Calculated properties

ZrNiZn2 (F-43m, no. 216) by DFT-r2SCAN -> Zr 4d orbital occupancy per atom 3.9, mean energy of the filled zirconium 4d states measured from the Fermi level -2.12 eV, Ni 3d orbital occupancy per atom 8.9, mean energy of the filled nickel 3d states measured from the Fermi level -1.68 eV, Zn 3d orbital occupancy per atom 9.9, mean energy of the filled zinc 3d states measured from the Fermi level -7.34 eV
Rb2BaNb2O7 (C2/m, no. 12) by DFT-r2SCAN -> Rb 4p orbital occupancy per atom 6.0, occupied Rb 4p band center relative to the valence band maximum -9.33 eV, Ba 5p orbital occupancy per atom 5.9, occupied Ba 5p band center relative to the valence band maximum -10.12 eV, Nb 4d orbital occupancy per atom 2.6, occupied Nb 4d band center relative to the valence band maximum -3.40 eV
Pd6SnSb (P4/mmm, no. 123) by DFT-r2SCAN -> Sb 5s orbital occupancy per atom 1.6, mean energy of the filled antimony 5s states measured from the Fermi level -10.15 eV, Sb 5p orbital occupancy per atom 3.0, mean energy of the filled antimony 5p states measured from the Fermi level -5.06 eV
Li2Ca2Si5O13 (P-1, no. 2) by DFT-r2SCAN -> Si 3p orbital occupancy per atom 0.9, occupied Si 3p band center relative to the valence band maximum -4.45 eV, O 2p orbital occupancy per atom 5.2, occupied O 2p band center relative to the valence band maximum -2.50 eV
La3SbP2 (Immm, no. 71) by r²SCAN+rVV10 -> La 5d orbital occupancy per atom 1.9, La 4f orbital occupancy per atom 0.2, mean energy of the filled lanthanum 4f states measured from the Fermi level -1.21 eV, Sb 5s orbital occupancy per atom 1.5, mean energy of the filled antimony 5s states measured from the Fermi level -8.30 eV, Sb 5p orbital occupancy per atom 3.8
monoclinic YbO(OH) by DFT-r2SCAN -> Yb 5d orbital occupancy per atom 1.2, occupied Yb 5d band center relative to the valence band maximum -3.17 eV, Yb 4f orbital occupancy per atom 13, occupied Yb 4f band center relative to the valence band maximum -1.47 eV, O 2p orbital occupancy per atom 4.9, occupied O 2p band center relative to the valence band maximum -2.86 eV
Ru2AlGe (Fm-3m, no. 225) by DFT-r2SCAN -> Ru 4d orbital occupancy per atom 7.6, mean energy of the filled ruthenium 4d states measured from the Fermi level -2.38 eV, Al 3p orbital occupancy per atom 1.9, mean energy of the filled aluminum 3p states measured from the Fermi level -4.29 eV, Ge 4s orbital occupancy per atom 1.1, mean energy of the filled germanium 4s states measured from the Fermi level -10.04 eV
ScRu2Si (Cmcm, no. 63) by DFT-r2SCAN -> Sc 3d orbital occupancy per atom 1.8, mean energy of the filled scandium 3d states measured from the Fermi level -2.24 eV, Ru 4d orbital occupancy per atom 7.5, mean energy of the filled ruthenium 4d states measured from the Fermi level -2.59 eV, Si 3p orbital occupancy per atom 2.7, mean energy of the filled silicon 3p states measured from the Fermi level -4.22 eV